DFT results

Calculations on VB2 (vanadium diboride) (R-3m) with r²SCAN (remark: without LO-TO splitting) yield a highest-frequency Γ mode without LO–TO splitting of 733 cm^-1. Calculations on V3Cu4 (P6/mmm) with GGA-PBEsol yield an atomic volume of 12 Å^3/atom. With r²SCAN+D3(BJ), we obtain for rubidium niobium fluoride (RbNbF3) (Pm-3m) (lattice parameters set to RbVF3 values) (remark: doubtful: a missing or small moment may come from starting with too little spin, or none) a DOS within ~0.4 eV of E_F of 0.810 states/eV per atom. Calculations on La5PdSn2 intermetallic (I4/mmm) with LDA (VWN) yield a DOS within ~0.4 eV of E_F of 1.084 states/eV per atom.